- In2NP [R3m, rhombohedral]: DFT-PBE volume 21.0 Å³/atom
- MgCdZn2O4 [P3m1]: PBE+D3(BJ) computed smallest direct gap 0.508 eV
- BiIn2Sb [R3m, rhombohedral], +0.8% biaxial strain parallel to (0001): PBE+D3(BJ) energy relative to the unstrained cell 1.088 meV/atom, mean in-plane stress, positive in tension 0.574 GPa
- CN2NbV2 [Pm, monoclinic]: DFT-PBEsol volume 10.1 Å³/atom
- SSe7TiZr3 [P3m1, trigonal]: PBE+D3(BJ) energy of formation -1.32 eV/atom
- WCoSi4 [P4/mmm]: DFT-PBE energy of formation -0.21 eV/atom
- Ge3N8Si3 [R3, rhombohedral]: r²SCAN+rVV10 computed smallest direct gap 3.571 eV
- NbMo3C2N2 [Pm]: DFT (LDA) volume 10.1 Å³/atom